First-principles data

Task: estimate the HSE12s result for In substituting for Cd (next to 4 Te) in Cd2Zn3S2Te3 in Cm (1 in 6).
Answer: calculated maximum gap around the Fermi energy 0.975 eV and calculated E$_{gap}$ (HOMO-LUMO) 0.000 eV

Q: What does DD-r2SCANH give for neutral Al on the Ga site in InGa$_{6}$AlN$_{8}$ in F$\bar{4}$3m (32-atom cell)?
A: The calculated maximum gap around the Fermi energy is 3.053 eV and the calculated E$_{gap}$ (HOMO-LUMO) is 3.053 eV.

Q: What does r2SCAN+D3(BJ)-ATM give for LaBiAl2O6 in R3?
A: The calculated maximum gap around the Fermi energy is 3.883 eV and the calculated E$_{gap}$ (HOMO-LUMO) is 3.883 eV.

Task: estimate the HSE06 result for Te substituting for Al in rhombohedral BiAlO3 in R3c (1 in 8).
Answer: calculated maximum gap around the Fermi energy 1.155 eV, calculated E$_{gap}$ (HOMO-LUMO) 1.155 eV, total magnetization of the cell 1 Bohr magnetons and largest on-site spin moment 0.174 Bohr magnetons

Q: What does HSE06 give for a substitutional Sn impurity at the Ge site in SrGeP$_{2}$O$_{8}$ in C2/m (1 in 4)?
A: The calculated maximum gap around the Fermi energy is 6.238 eV and the calculated E$_{gap}$ (HOMO-LUMO) is 6.238 eV.

Q: What does HISS+SOC give for Pb$_{5}$SnSSe$_{5}$ in P1?
A: The calculated maximum gap around the Fermi energy is 0.367 eV and the calculated E$_{gap}$ (HOMO-LUMO) is 0.367 eV.

Task: estimate the DSH result for Sr substituting for Ba in Ba2CoSi2O7 in P-421m (12.5% Sr).
Answer: calculated maximum gap around the Fermi energy 6.916 eV, calculated E$_{gap}$ (HOMO-LUMO) 6.916 eV, total magnetization of the cell 12 Bohr magnetons and largest on-site spin moment 2.745 Bohr magnetons

Task: estimate the DD-r2SCANH result for Au substituting for Sc in wolframite-type ScTaO4 in P2/c (1 in 4) (remark: doubtful).
Answer: calculated maximum gap around the Fermi energy 2.566 eV

Task: estimate the vdW-DF3-opt1 result for IrN$_{2}$ in P2$_{1}$/c.
Answer: calculated maximum gap around the Fermi energy 0.374 eV and calculated E$_{gap}$ (HOMO-LUMO) 0.374 eV

Q: What does GGA-PBEsol give for Os substituting for U in Ba2UZnO6 in Fm-3m (1 in 4)?
A: The calculated maximum gap around the Fermi energy is 0.930 eV and the calculated E$_{gap}$ (HOMO-LUMO) is 0.000 eV.

Q: What does r2SCAN0 give for Cs substituting for K in KReO4 in C2/c (1 in 4)?
A: The calculated maximum gap around the Fermi energy is 6.446 eV and the calculated E$_{gap}$ (HOMO-LUMO) is 6.446 eV.

Task: estimate the r²SCAN result for stannite-type Cu$_{2}$CdSnSe$_{4}$.
Answer: calculated maximum gap around the Fermi energy 0.575 eV and calculated E$_{gap}$ (HOMO-LUMO) 0.000 eV
When Cu2CdSnSe4 (I-42m) is measured, the band gap is 0.96 eV (tetragonal).

Q: What does HSE06 give for a substitutional Cs impurity at the K site in KAs$_{2}$ in C2/m (1 in 12)?
A: The calculated maximum gap around the Fermi energy is 1.053 eV and the calculated E$_{gap}$ (HOMO-LUMO) is 1.053 eV.

Q: What does HSE06 give for a neutral Te vacancy in Y$_{2}$O$_{2}$Te in I4/mmm (25-atom cell)?
A: The calculated maximum gap around the Fermi energy is 2.203 eV and the calculated E$_{gap}$ (HOMO-LUMO) is 0.141 eV.

Q: What does HSE06 give for a neutral N vacancy (next to 3 Al and 1 Ga) in YGaAl6N8 in P-42m (32-atom cell) (remark: doubtful)?
A: The calculated maximum gap around the Fermi energy is 2.231 eV and the total magnetization of the cell is 1 Bohr magnetons.

Task: estimate the revPBE0 result for a neutral O vacancy (site 3 of 3) in Mg$_{5}$ZnO$_{6}$ in P$\bar{3}$m1 (48-atom cell).
Answer: calculated maximum gap around the Fermi energy 3.929 eV and calculated E$_{gap}$ (HOMO-LUMO) 3.929 eV